Computed values

Compound & Space group & Method & Calculated smallest valence-to-conduction band separation at the same k-point [eV] & Crystallographic density Dx [g cm⁻³] & E_hull (compound itself excluded from the hull) [meV/atom] \\
\hline
potassium copper sulfide KCuS & #62 & HSE06 hybrid DFT & 3.09 & 2.46 & -42 \\